monoclinic EuCsAsS3 (space group #14) was studied in r2SCAN+rVV10, where its r.m.s. amplitude of vibration of arsenic parallel to the a axis at 298 K equals 0.143 Å, its u_rms(As) along b at 298 K equals 0.113 Å, its rms vibrational amplitude of arsenic in the c direction at 298 K equals 0.118 Å, its r.m.s. amplitude of vibration of sulfur parallel to the a axis at 298 K equals 0.133 Å, its u_rms(S) along b at 298 K equals 0.147 Å and its rms vibrational amplitude of sulfur in the c direction at 298 K equals 0.148 Å. monoclinic MgRa2Cl6 (space group #14) was studied in r2SCAN+rVV10, where its r.m.s. amplitude of vibration of chlorine parallel to the a axis at 298 K equals 0.143 Å, its u_rms(Cl) along b at 298 K equals 0.144 Å and its rms vibrational amplitude of chlorine in the c direction at 298 K equals 0.140 Å. Within r²SCAN, MAX-phase niobium gallium carbide is found to have an rms vibrational amplitude of niobium in the c direction at 298 K of 0.056 Å, a root-mean-square displacement of niobium perpendicular to the c axis at 298 K of 0.054 Å, an rms vibrational amplitude of gallium in the c direction at 298 K of 0.059 Å, a root-mean-square displacement of gallium perpendicular to the c axis at 298 K of 0.102 Å, an rms vibrational amplitude of carbon in the c direction at 298 K of 0.068 Å and a root-mean-square displacement of carbon perpendicular to the c axis at 298 K of 0.061 Å. rhombohedral SnFeCo2O6 (space group #146) was studied in r2SCAN+U, where its rms vibrational amplitude of oxygen in the c direction at 298 K equals 0.072 Å and its root-mean-square displacement of oxygen perpendicular to the c axis at 298 K equals 0.066 Å. Within r²SCAN, tetragonal Pt2ZrMgSb2 (space group #122) is found to have an rms vibrational amplitude of magnesium in the c direction at 298 K of 0.090 Å, a root-mean-square displacement of magnesium perpendicular to the c axis at 298 K of 0.092 Å, an rms vibrational amplitude of zirconium in the c direction at 298 K of 0.064 Å, a root-mean-square displacement of zirconium perpendicular to the c axis at 298 K of 0.064 Å, an rms vibrational amplitude of platinum in the c direction at 298 K of 0.072 Å and a root-mean-square displacement of platinum perpendicular to the c axis at 298 K of 0.071 Å. Within r²SCAN, rhombohedral CrCo3Mg2S8 (space group #166) is found to have an rms vibrational amplitude of magnesium in the c direction at 298 K of 0.090 Å, a root-mean-square displacement of magnesium perpendicular to the c axis at 298 K of 0.088 Å, an rms vibrational amplitude of cobalt in the c direction at 298 K of 0.071 Å, a root-mean-square displacement of cobalt perpendicular to the c axis at 298 K of 0.067 Å, an rms vibrational amplitude of chromium in the c direction at 298 K of 0.072 Å and a root-mean-square displacement of chromium perpendicular to the c axis at 298 K of 0.077 Å. Within r²SCAN, monoclinic Ru2Ag2O7 (space group #12) is found to have a r.m.s. amplitude of vibration of silver parallel to the a axis at 298 K of 0.127 Å, a u_rms(Ag) along b at 298 K of 0.134 Å, an rms vibrational amplitude of silver in the c direction at 298 K of 0.139 Å, a r.m.s. amplitude of vibration of ruthenium parallel to the a axis at 298 K of 0.087 Å, a u_rms(Ru) along b at 298 K of 0.136 Å and an rms vibrational amplitude of ruthenium in the c direction at 298 K of 0.123 Å. orthorhombic BiAuNa2 (space group #63) was studied in r2SCAN+rVV10, where its r.m.s. amplitude of vibration of bismuth parallel to the a axis at 298 K equals 0.135 Å, its u_rms(Bi) along b at 298 K equals 0.121 Å and its rms vibrational amplitude of bismuth in the c direction at 298 K equals 0.128 Å. Ti3Pt4Bi2Sb2 (space group I-42m) was studied in r²SCAN, where its rms vibrational amplitude of antimony in the c direction at 298 K equals 0.079 Å and its root-mean-square displacement of antimony perpendicular to the c axis at 298 K equals 0.070 Å. monoclinic Nb2PdO6 (space group #15) was studied in r²SCAN, where its r.m.s. amplitude of vibration of palladium parallel to the a axis at 298 K equals 0.075 Å, its u_rms(Pd) along b at 298 K equals 0.099 Å, its rms vibrational amplitude of palladium in the c direction at 298 K equals 0.061 Å, its r.m.s. amplitude of vibration of niobium parallel to the a axis at 298 K equals 0.072 Å, its u_rms(Nb) along b at 298 K equals 0.071 Å and its rms vibrational amplitude of niobium in the c direction at 298 K equals 0.064 Å. rhombohedral DyLiS2 (space group #166) was studied in r²SCAN, where its rms vibrational amplitude of lithium in the c direction at 298 K equals 0.170 Å, its root-mean-square displacement of lithium perpendicular to the c axis at 298 K equals 0.206 Å, its rms vibrational amplitude of dysprosium in the c direction at 298 K equals 0.103 Å, its root-mean-square displacement of dysprosium perpendicular to the c axis at 298 K equals 0.079 Å, its rms vibrational amplitude of sulfur in the c direction at 298 K equals 0.092 Å and its root-mean-square displacement of sulfur perpendicular to the c axis at 298 K equals 0.089 Å. Within r²SCAN, tetragonal Ta2AlO6 (space group #136) is found to have an rms vibrational amplitude of aluminum in the c direction at 298 K of 0.057 Å, a root-mean-square displacement of aluminum perpendicular to the c axis at 298 K of 0.060 Å, an rms vibrational amplitude of tantalum in the c direction at 298 K of 0.051 Å, a root-mean-square displacement of tantalum perpendicular to the c axis at 298 K of 0.055 Å, an rms vibrational amplitude of oxygen in the c direction at 298 K of 0.065 Å and a root-mean-square displacement of oxygen perpendicular to the c axis at 298 K of 0.069 Å. tetragonal Ga2ZnGeN4 (space group #121) was studied in r²SCAN, where its rms vibrational amplitude of nitrogen in the c direction at 298 K equals 0.064 Å and its root-mean-square displacement of nitrogen perpendicular to the c axis at 298 K equals 0.062 Å. Within r²SCAN, monoclinic InPd2Ca2 (space group #15) is found to have a r.m.s. amplitude of vibration of calcium parallel to the a axis at 298 K of 0.108 Å, a u_rms(Ca) along b at 298 K of 0.104 Å, an rms vibrational amplitude of calcium in the c direction at 298 K of 0.114 Å, a r.m.s. amplitude of vibration of palladium parallel to the a axis at 298 K of 0.102 Å, a u_rms(Pd) along b at 298 K of 0.108 Å and an rms vibrational amplitude of palladium in the c direction at 298 K of 0.099 Å. Within r²SCAN, BaRuO4 (space group P21/c) is found to have a r.m.s. amplitude of vibration of oxygen parallel to the a axis at 298 K of 0.148 Å, a u_rms(O) along b at 298 K of 0.156 Å and an rms vibrational amplitude of oxygen in the c direction at 298 K of 0.147 Å. Within r2SCAN+rVV10, tetragonal In2CuAgSe4 (space group #82) is found to have an rms vibrational amplitude of silver in the c direction at 298 K of 0.171 Å, a root-mean-square displacement of silver perpendicular to the c axis at 298 K of 0.180 Å, an rms vibrational amplitude of copper in the c direction at 298 K of 0.152 Å, a root-mean-square displacement of copper perpendicular to the c axis at 298 K of 0.154 Å, an rms vibrational amplitude of indium in the c direction at 298 K of 0.120 Å and a root-mean-square displacement of indium perpendicular to the c axis at 298 K of 0.124 Å. rhombohedral ScNi2SbO6 (space group #146) was studied in r2SCAN+U, where its rms vibrational amplitude of nickel in the c direction at 298 K equals 0.066 Å, its root-mean-square displacement of nickel perpendicular to the c axis at 298 K equals 0.063 Å, its rms vibrational amplitude of scandium in the c direction at 298 K equals 0.063 Å, its root-mean-square displacement of scandium perpendicular to the c axis at 298 K equals 0.062 Å, its rms vibrational amplitude of antimony in the c direction at 298 K equals 0.052 Å and its root-mean-square displacement of antimony perpendicular to the c axis at 298 K equals 0.051 Å. Zn5In2S8 (space group I-4m2) was studied in r²SCAN, where its rms vibrational amplitude of zinc in the c direction at 298 K equals 0.113 Å, its root-mean-square displacement of zinc perpendicular to the c axis at 298 K equals 0.111 Å, its rms vibrational amplitude of indium in the c direction at 298 K equals 0.099 Å, its root-mean-square displacement of indium perpendicular to the c axis at 298 K equals 0.105 Å, its rms vibrational amplitude of sulfur in the c direction at 298 K equals 0.103 Å and its root-mean-square displacement of sulfur perpendicular to the c axis at 298 K equals 0.100 Å. Within r²SCAN, Sr3LaRhO6 (space group R-3c) is found to have an rms vibrational amplitude of strontium in the c direction at 298 K of 0.078 Å, a root-mean-square displacement of strontium perpendicular to the c axis at 298 K of 0.079 Å, an rms vibrational amplitude of lanthanum in the c direction at 298 K of 0.059 Å, a root-mean-square displacement of lanthanum perpendicular to the c axis at 298 K of 0.077 Å, an rms vibrational amplitude of rhodium in the c direction at 298 K of 0.055 Å and a root-mean-square displacement of rhodium perpendicular to the c axis at 298 K of 0.061 Å. Within r²SCAN, NaBa3SbO6 (space group R-3c) is found to have an rms vibrational amplitude of oxygen in the c direction at 298 K of 0.088 Å and a root-mean-square displacement of oxygen perpendicular to the c axis at 298 K of 0.094 Å. Within r2SCAN+U, Cs4Ni3F10 (space group Cmce) is found to have a r.m.s. amplitude of vibration of fluorine parallel to the a axis at 298 K of 0.126 Å, a u_rms(F) along b at 298 K of 0.125 Å and an rms vibrational amplitude of fluorine in the c direction at 298 K of 0.134 Å. Within r2SCAN+rVV10, Cs3GaSe3 (space group P21/c) is found to have a r.m.s. amplitude of vibration of cesium parallel to the a axis at 298 K of 0.181 Å, a u_rms(Cs) along b at 298 K of 0.191 Å, an rms vibrational amplitude of cesium in the c direction at 298 K of 0.180 Å, a r.m.s. amplitude of vibration of gallium parallel to the a axis at 298 K of 0.136 Å, a u_rms(Ga) along b at 298 K of 0.135 Å and an rms vibrational amplitude of gallium in the c direction at 298 K of 0.137 Å. Within r²SCAN, hexagonal VNb4S8 (space group #194) is found to have an rms vibrational amplitude of niobium in the c direction at 298 K of 0.064 Å, a root-mean-square displacement of niobium perpendicular to the c axis at 298 K of 0.060 Å, an rms vibrational amplitude of vanadium in the c direction at 298 K of 0.061 Å, a root-mean-square displacement of vanadium perpendicular to the c axis at 298 K of 0.071 Å, an rms vibrational amplitude of sulfur in the c direction at 298 K of 0.070 Å and a root-mean-square displacement of sulfur perpendicular to the c axis at 298 K of 0.070 Å. Nd3NbO7 (space group Pnma) was studied in r²SCAN, where its r.m.s. amplitude of vibration of neodymium parallel to the a axis at 298 K equals 0.069 Å, its u_rms(Nd) along b at 298 K equals 0.068 Å, its rms vibrational amplitude of neodymium in the c direction at 298 K equals 0.082 Å, its r.m.s. amplitude of vibration of niobium parallel to the a axis at 298 K equals 0.058 Å, its u_rms(Nb) along b at 298 K equals 0.059 Å and its rms vibrational amplitude of niobium in the c direction at 298 K equals 0.076 Å. Ba3Si6O9N4 (space group P3) was studied in r²SCAN, where its rms vibrational amplitude of barium in the c direction at 298 K equals 0.095 Å, its root-mean-square displacement of barium perpendicular to the c axis at 298 K equals 0.085 Å, its rms vibrational amplitude of silicon in the c direction at 298 K equals 0.073 Å, its root-mean-square displacement of silicon perpendicular to the c axis at 298 K equals 0.060 Å, its rms vibrational amplitude of oxygen in the c direction at 298 K equals 0.094 Å and its root-mean-square displacement of oxygen perpendicular to the c axis at 298 K equals 0.093 Å. trigonal AlNiAgF6 (space group #163) was studied in r2SCAN+U, where its rms vibrational amplitude of fluorine in the c direction at 298 K equals 0.138 Å and its root-mean-square displacement of fluorine perpendicular to the c axis at 298 K equals 0.117 Å. LiGeBO4 (space group I-4) was studied in r²SCAN, where its rms vibrational amplitude of lithium in the c direction at 298 K equals 0.126 Å, its root-mean-square displacement of lithium perpendicular to the c axis at 298 K equals 0.098 Å, its rms vibrational amplitude of germanium in the c direction at 298 K equals 0.066 Å, its root-mean-square displacement of germanium perpendicular to the c axis at 298 K equals 0.061 Å, its rms vibrational amplitude of boron in the c direction at 298 K equals 0.070 Å and its root-mean-square displacement of boron perpendicular to the c axis at 298 K equals 0.068 Å. double perovskite TiZnGd2O6 was studied in r²SCAN, where its r.m.s. amplitude of vibration of gadolinium parallel to the a axis at 298 K equals 0.074 Å, its u_rms(Gd) along b at 298 K equals 0.067 Å, its rms vibrational amplitude of gadolinium in the c direction at 298 K equals 0.074 Å, its r.m.s. amplitude of vibration of zinc parallel to the a axis at 298 K equals 0.077 Å, its u_rms(Zn) along b at 298 K equals 0.078 Å and its rms vibrational amplitude of zinc in the c direction at 298 K equals 0.072 Å. Within r2SCAN+U, tetragonal CrSrSi4O10 (space group #130) is found to have an rms vibrational amplitude of oxygen in the c direction at 298 K of 0.132 Å and a root-mean-square displacement of oxygen perpendicular to the c axis at 298 K of 0.119 Å. LaPO4 (space group Cmcm) was studied in r²SCAN, where its r.m.s. amplitude of vibration of oxygen parallel to the a axis at 298 K equals 0.110 Å, its u_rms(O) along b at 298 K equals 0.088 Å and its rms vibrational amplitude of oxygen in the c direction at 298 K equals 0.106 Å. Within r²SCAN, trigonal CuYSeS (space group #156) is found to have an rms vibrational amplitude of sulfur in the c direction at 298 K of 0.084 Å and a root-mean-square displacement of sulfur perpendicular to the c axis at 298 K of 0.095 Å. orthorhombic Pt2PdSrO6 (space group #65) was studied in r²SCAN, where its r.m.s. amplitude of vibration of strontium parallel to the a axis at 298 K equals 0.092 Å, its u_rms(Sr) along b at 298 K equals 0.072 Å, its rms vibrational amplitude of strontium in the c direction at 298 K equals 0.073 Å, its r.m.s. amplitude of vibration of palladium parallel to the a axis at 298 K equals 0.057 Å, its u_rms(Pd) along b at 298 K equals 0.056 Å and its rms vibrational amplitude of palladium in the c direction at 298 K equals 0.066 Å.